Formula & Symmetry & System & Method & Remark & Result \\
\hline
reaction Ir(hfac)* + O* → Ir* + CF3C(O)2CHC(CF3)O* on Ir(211) & - & hfac: hexafluoroacetylacetonate & optB88-vdW//rev-vdW-DF2 & this method puts whole depositions too far uphill & reaction energy (each species adsorbed separately) 1.03 eV \\
antimony on Si sites in the tetragonal WSi$_2$(110) / Ti-terminated TiN(111) coincidence interface & - & one solute atom per 0.71 nm², matched at 4:9 surface cells, rotated by 0.2°, TiN strained by 1.2% and 0.4% & RPBE & not checked against measurements; an idealized interface, with no sites tried inside the TiN & segregation energy from a substitutional site in bulk WSi2 (negative if bound) (most stable site) -0.76 eV \\
surface reaction SiHF$_2$(ads) → SiHF(ads) + F(ads) on C49-TiSi$_2$(021) with Si termination (lattice parameters a < c < b) & - & - & harmonic transition-state theory on RPBE//rev-vdW-DF2 & - & log10 of the forward rate constant in s⁻¹ (200 °C) 5.4; log10 of the forward rate constant in s⁻¹ (300 °C) 6.7; log10 of the forward rate constant in s⁻¹ (400 °C) 7.6; log10 of the backward rate constant in s⁻¹ (300 °C, per site at unit coverages) 7.5 \\
amorphous InGaZnO4 & - & In atom (bonded to 4 O and 1 H; to 5 O without the defect; 1.82 Å from the defect) at an O vacancy holding two H (charge 0; as two H on metals; the missing O was bonded to 2 In, 1 Ga and 1 Zn; nearest metals In at 2.1 Å, Zn at 2.2 Å, Ga at 2.3 Å, In at 2.6 Å and Zn at 3.0 Å) & r²SCAN & not checked against measurements; a learned potential made the glass; with the core hole its sign may differ & initial-state In 1s binding-energy shift (relative to its element's mean in the defect-free film) -0.05 eV; initial-state In 1s binding-energy shift (relative to the same atom without the defect) 0.35 eV \\
bare Mo(110) & - & surface Mo atom (bonded to H and 10 Mo, and to C of the adsorbate; level with the adsorbate-free surface's top heavy atom; one of 2 alike) beside reacted SiMe2(NMe2)2 (split into C5H15N2Si (on Mo) and CH3 (on Mo)), coverage 0.89 per nm² & RPBE ΔSCF on r²SCAN+rVV10 geometries & its lab check passed, but had no case like this; other products may be lower & core-level Mo 3d5/2 binding energy (from the Fermi level, calibrated to one measured line) 227.72 eV; core-level Mo 3d5/2 binding-energy shift (relative to the substrate's own line) -0.18 eV \\
α-cristobalite SiO2(101) with 4.9 F per nm² & - & ligand transfer F* + GeCl4 → Cl* + GeFCl3, which hands Cl to a top Si atom (originally bonded to 3 O and 1 F), 1.63 nm² cell & transition-state theory on RPBE//r²SCAN+rVV10 & r2SCAN+rVV10 missed its lab check on barriers & log10 of the rate of crossing the barrier in s⁻¹ (from the gas at 1 Torr, per free site, 150 °C) -32.3; log10 of the rate of crossing the barrier in s⁻¹ (from the gas at 1 Torr, per free site, 250 °C) -26.0; log10 of the rate of crossing the barrier in s⁻¹ (from the gas at 1 Torr, per free site, 350 °C) -21.6 \\
B-niobia & C2/c & substitutional Y impurity at the Nb site, with the pure elements as reservoirs & HSE & a hybrid suits this metal reservoir poorly; not checked against measurements & formation energy with Fermi level in mid gap 0.82 eV; most stable charge with Fermi level in mid gap -2 e; formation energy with Fermi level at valence band top (charge 0) 1.84 eV; formation energy with Fermi level at valence band top (charge -2) 4.99 eV \\
zinc(II) oxide & - & substitutional vanadium impurity at the Zn site, charge +3, no free-carrier scattering, 1e20 defects/cm³, averaged over directions & r²SCAN + T-matrix and Boltzmann transport & this method missed its lab check on dopants that give free carriers; the defect's scattering is probably a little low & lattice thermal conductivity at 200 K 37.4 W/(m K); lattice thermal conductivity at 400 K 20.2 W/(m K); lattice thermal conductivity at 600 K 13.8 W/(m K) \\
clean (111) surface of copper & - & reaction [C4H9S]* + MoCl5 → Cl* + [C4H9S]MoCl4 at a full inhibitor layer of butanethiol (bound by BuSH → C4H9S* + ½ H2; 6.1 per nm²), 1.48 nm² cell & rev-vdW-DF2//r²SCAN+rVV10 & not checked against measurements; the separated products may be too high & reaction energy (from the separated reactants to the separated products) 0.20 eV \\
C out-diffusion at the W(110) surface & - & 1.8 C atoms/nm², from its most stable site up to 2.15 Å deep to that on the surface & r²SCAN+rVV10 on rescaled rev-vdW-DF2 geometries & - & overall barrier (without zero-point energy) 1.09 eV \\
free-standing HfO$_2$(111) (rhombohedral R3 parent phase, thickness of 5 cation layers) & - & indexed on a 5.1 × 5.1 × 5.1 Å cell, with 1 × (OH⁻ added on the positive face and H⁺ added on the negative face) per 44 Å² cell, faces named by its polarization as cut & one-shot HSE06 on r²SCAN+rVV10 orbitals and geometries & not checked against measurements; the film left that phase as it relaxed, and what it became depends on the search; sensitive to the arrangement of H; the k-mesh can miss a band edge & ionisation energy (polarization's positive face) 7.36 eV; ionisation energy (polarization's negative face) 6.82 eV; electron affinity (polarization's positive face) 1.72 eV; electron affinity (polarization's negative face) 1.17 eV; calculated band gap (counting any surface states) 5.64 eV \\
(1 0 0) antiphase boundary with Al excess and displacement vector 1/2[1 -1 1] in CsCl-structured RuAl & - & - & r²SCAN & - & excess volume per area (against the perfect crystal with as many atoms) -0.10 Å; shortest Al-Al distance 2.69 Å; shortest Al-Ru distance 2.48 Å; shortest Ru-Ru distance 2.98 Å \\
surface step HI* + O* → OH* + I* over Al-terminated Al$_3$Ta(110) & - & - & r²SCAN+rVV10//rev-vdW-DF2 & the same calculation in rev-vdW-DF2 missed its lab check; the path may rise further; only an estimate, as no saddle converged; the top lies below the separated reactants or products & activation barrier from the separately adsorbed reactants -0.05 eV \\
B$_3$C$_2$Nb$_4$ & Cmcm & r2SCAN structure, axes c < a < b & HSE & - & product ρλ of resistivity and mean free path (constant mean free path, along a) 16.4 ×10⁻¹⁶ Ω m²; product ρλ of resistivity and mean free path (constant mean free path, along b) 63.8 ×10⁻¹⁶ Ω m²; product ρλ of resistivity and mean free path (constant mean free path, along c) 15.8 ×10⁻¹⁶ Ω m²; product ρλ of resistivity and mean free path (constant mean free path, from the conductivity's mean over directions) 21.5 ×10⁻¹⁶ Ω m² \\
osmium monosilicide & Pm-3m & Cl substituting for Os in an off-center position & LAK + defect scattering theory & not checked against measurements; spin-orbit coupling would change it & residual resistivity in the dilute limit 28.1 μΩ cm per at.% \\
Al(C2H5)2Cp adsorbed on Al/Sc-terminated Al3Sc(111) & - & - & rev-vdW-DF2 & - & longest C-C bond length within the adsorbate 1.55 Å \\